[HSE] cubic ScRbCs2F6(110) (#225), thickness t = 6.6 Å: theoretical band gap = 7.0 eV
[r²SCAN] rhombohedral Y3Se2(10-11) (#167), thickness t = 14.2 Å: electron work function = 3.0 eV
[MACE-MPA-0 (machine-learned potential)] orthorhombic Ga3AlAu2Cu2Zr4 (#35): mean atomic volume = 20 Å³/atom
[r2SCAN+rVV10] tetragonal CdCoMnSi(110) (#99), thickness t = 5.8 Å: electronic density of states near the Fermi level (within about 0.2 eV) = 0.617 states/eV per atom, spin polarization near the Fermi level = -20.85 %, maximum site-projected spin moment = 3.664 μ_B
[r²SCAN] hexagonal Hf3BaN4 (#194), Ti substituting for Hf (site 2 of 2), on 1 of 18 sublattice sites: substitutional energy = 0.6 eV
[vdW-DF-cx] rhombohedral AgV3S6(11-20) (#148), thickness t = 10.9 Å: electron work function = 5.6 eV
[r2SCAN0] orthorhombic NbLa3O7 (#20), Sn substituting for Nb, on 1 of 4 sublattice sites (remark: doubtful): theoretical width of the largest electronic gap close to E_F = 3.131 eV [measured: undoped NbLa3O7 (phase not stated): band gap = 3.9 eV (powder)]
[HSE] Sc5In3N8 (Amm2), neutral Sc vacancy (site 3 of 3), 32-atom cell (remark: doubtful: the cells may be in different spin or electronic states, so their differences needn't come from the stated change): theoretical width of the largest electronic gap close to E_F = 2.006 eV, total magnetization of the cell = 3 μ_B, maximum site-projected spin moment = 0.318 μ_B
[r²SCAN] rhombohedral Ga2ZnPdSc4(11-20) (#166), thickness t = 11.7 Å: electron work function = 3.8 eV
[HSE] SrHOBr (C2/m), (010) surface, 6.4 Å film: VBM depth below vacuum = 6.7 eV
[MACE-MPA-0 (machine-learned potential)] hexagonal FeTiAs (#189): heat of formation = -0.7 eV/atom
[r2SCAN+rVV10] Mg2AgInSe4 (Cm), (010) surface, 10.6 Å film: CBM depth below vacuum = 4.2 eV
[optPBE-vdW] HgZn4S3Te2 (Cm), (010) surface, 6.1 Å film: VBM depth below vacuum = 5.7 eV
[DFT-LDA] CuGeAsS (R3m), (11-20) surface, 9.6 Å film (remark: doubtful: it includes the strain energy of another functional's geometry): surface energy γ = 0.8 J/m2
[GGA-PBEsol] tetragonal AlAgSe2 (#84), Si substituting for Al, on 1 of 8 sublattice sites: substitutional energy = 2.4 eV
[rMS-RPBEl] cubic Cr4WHf (#216), Mn substituting for Cr, on 1 of 16 sublattice sites: electronic density of states near the Fermi level (within about 0.4 eV) = 1.060 states/eV per atom
[GGA-PBEsol] antifluorite Mg2Si, Ga substituting for Mg, on 1 of 16 sublattice sites (remark: doubtful): substitutional energy = 0.6 eV
[GGA-PBEsol] W2RuIr4Cu (P3m1), (11-20) surface, 5.5 Å film: electronic density of states near the Fermi level (within about 0.2 eV) = 1.150 states/eV per atom
[r²SCAN] rhombohedral AlCoIrTa (#160), neutral vacancy on the Ir sublattice, supercell of 32 atoms: total magnetization of the cell = 0.966 μ_B, maximum site-projected spin moment = 1.654 μ_B
[GGA-PBEsol] hexagonal In3Sc10Te3 (#189), Al substituting for In, on 1 of 6 sublattice sites: substitutional energy = 0.2 eV
[HSE] orthorhombic Al2NP(110) (#26), thickness t = 15.1 Å: CBM depth below vacuum = 3.5 eV
[PET-OMat-S (machine-learned potential)] monoclinic Hf3Mn2S8 (#12): isotropic shear modulus μ (Hill approximation) = 23.29 GPa, E_VRH = 61.39 GPa, highest Γ-point phonon frequency of the simulation cell = 360.5 cm-1, Poisson's ratio (Voigt–Reuss–Hill average) = 0.318, longitudinal sound velocity v_l (polycrystalline) = 4.037 km/s, transverse sound velocity v_t of the polycrystalline aggregate = 2.085 km/s
[GGA-PBEsol] rhombohedral Mn6Nb7(10-11) (#166), thickness t = 8.4 Å: surface energy γ = 3.0 J/m2
[SevenNet-0 (machine-learned potential)] cubic Al2Sc6O (#225): lowest ω_opt(Γ) (< 0 if imaginary) = 71.19 cm-1